Simulation summary

- Ce2TeSeCl2 (space group P4mm): DFT (PBEsol) volume 25 Å³/atom
- Sb2STe2 (space group R-3m): DFT-LDA volume 28 Å³/atom
- WCa2O5 (space group C2): r2SCAN meta-GGA volume 15 Å³/atom
- magnesium indium selenide (space group I-42m): MACE-MPA-0 (machine-learned potential) volume 30 Å³/atom
- BiPbCsCl6 (space group P312): r2SCAN meta-GGA volume 39 Å³/atom
- NiPt2Co (space group I4/mmm): PET-OMat-S (machine-learned potential) volume 13 Å³/atom
- AuCuNiPt3Co2 (space group P-1): EAM (force field) volume 13 Å³/atom
- Al2AgAu2Mg (space group P-3m1): EAM (force field) volume 18 Å³/atom